Computed values

- near-interface H interstitial in the m-HfO₂(001)/a-SiO₂ stack, site in a-SiO₂ at 1.5 Å from interface no. 1, bound to 1 O in the +1 state and to 1 Hf plus 1 Si in the -1 state: HSE06 (remark: one site in one model; a metastable level; the H stays a proton, with its electrons on the stack's own atoms; this method missed its lab check) (0/-1) charge transition level above the VBM of amorphous SiO₂ 3.37 eV, Ec − E(0/-1), amorphous SiO₂ 4.10 eV